TmPtGa5(112) slab [#123] by RPBE => RPBE adsorption energy of H -0.13 eV
CaScSb [#139] by r2SCAN+rVV10 => bulk modulus B0 54 GPa
Ni3Pt4 [#146] by r2SCAN => net spin moment 0.60 μB per atom
LaPt2Zn9 [#141] by r2SCAN => density ρ 9.62 g/cc, decomposition energy (negative if stable) -8 meV/atom, atomisation energy per atom 2.86 eV per atom, N(EF) 0.46 per eV per atom
Sc7Ga2Te2 [Imm2], (010) surface by the study of a molecule's splitting in DFT (r2SCAN, on a path from the gas that only a learned potential relaxed) (remark: on the Sc side of (010)) => H2 dissociation barrier starting from the gas-phase molecule at the r2SCAN level 0 eV
Ni3IrSi4 [#6] by r2SCAN => net spin moment 0.00 μB per atom
AuSi15B8P8(11-2) slab [#5] by r2SCAN => surface energy σ 1.45 J/m^2
Pb7Sn8NbTe16 [#8] by r2SCAN+rVV10 => average volume per atom 32.5 Å3/atom
MgHg3Te4 [#215] by r2SCAN+rVV10 => average volume per atom 34.4 Å3/atom
Ca7Ru16VO48 [P-31m], (10-10) surface by r2SCAN => surface energy σ 1.31 J/m^2
YSb3S6 [P21/m], neutral Sb vacancy by r2SCAN+rVV10 => vacancy-induced change in total magnetic moment 0.00 Bohr magnetons
hexagonal Dy2O3, Fe_i by the study of a defect (r2SCAN, against HSE06's band edges) => E_form (mid-gap Fermi level, growth conditions favoring the defect) 3.50 eV, formation energy of the interstitial with the Fermi level at midgap, referenced to the pure element 3.50 eV
NaNdO2 [R-3m], (0001) surface by r2SCAN => surface energy σ 0.71 J/m^2
FeCo2(10-10) slab [#164] by r2SCAN => surface energy σ 2.75 J/m^2
ZnGa9As9S [#160] by r2SCAN+rVV10 => density ρ 5.23 g/cc, decomposition energy (negative if stable) 13 meV/atom, atomisation energy per atom 3.46 eV per atom
GaAlSb2 [#160] by r2SCAN => density ρ 4.84 g/cc, decomposition energy (negative if stable) 2 meV/atom, atomisation energy per atom 3.12 eV per atom